Computed values

With DFT-LDA, we obtain for HfO₂:La (Pca2₁, 6.25% cation-site substitution, 1.56% of O sites vacant for charge balance) (ε = 0% (biaxial), (001) film, Hf₃₀La₂O₆₃ SQS supercell, uniform P reversal, oxygen moving across the cation planes via a Pbcm structure) (remark: the same calculation in r2SCAN+rVV10 missed its lab check; real films switch at far lower fields) an intrinsic coercive field from max. dE/dP along the path, forward switching of 18.6 MV/cm and an intrinsic switching field from the maximum slope of the energy path, backward of 18.3 MV/cm. With r2SCAN+rVV10, we obtain for HfO₂:N,F in the polar Pca21 orthorhombic phase, 3.12% N and 3.12% F anion-site substitution (unstressed, Hf₃₂O₆₀N₂F₂ simulation cell, uniform polarization switching through a tetragonal intermediate structure) (remark: this method missed its lab check; the tetragonal structure is distorted; real films switch at far lower fields) an intrinsic coercive field from max. dE/dP along the path, forward switching of 20.9 MV/cm and an intrinsic switching field from the maximum slope of the energy path, backward of 21.1 MV/cm.